Simulation summary

compound	space group	system	method	calculated band gap [eV]	experimental value
In₂ZrI₆	P3̄1m	at p = 3 GPa	HSE06 hybrid DFT	0.6	-
C₂H₄N₂Te₂	P2₁/c	-	HISS+SOC	1.9	-
WCo₂	Fd3̄m	ferromagnetic	TM	0.0	-
LaEuMn₂O₆	P4/mmm	-	HSE06 hybrid DFT	0.0	-
Ge₇C	Pmm2	(010) biaxial strain, ε = +2%	HSE06 hybrid DFT	0.0	-
Sn₂MgO₃	Pmn2₁	(001) biaxial strain, ε = -1%	r2SCANh	2.0	-
Bi2O3	P-421c	-	HSE06 hybrid DFT	2.6	band gap 2.58 eV (β, indirect)
Mg2HfGeO6	R3	+1.2% uniaxial strain along [0001]	SCAN	4.7	-
RuGe₂	P4/mmm	using the RuSi₂ cell parameters	GGA-PBEsol	0.0	-
AgTiTe₂	Cm	-	DFT-LDA	0.0	-
Ta₃Cr₂Mo₄	P3̄m1	uniaxial strain ε = +0.75% along [11̄00]	HSE06 hybrid DFT	0.0	-
MgPb₃Se₃Te	Pmm2	-	N12	0.2	-
Ta₅W₄Al	P4/mmm	-	HSE06 hybrid DFT	0.0	-
VNi₃Se₄	Ima2	-	PBEsol+DMFT	0.0	-
LuSeO3F	P-1	-	r2SCAN meta-GGA	4.6	-
Ti2FePdSb2	I-42d	at 2.5 GPa	GGA-PBEsol	0.8	-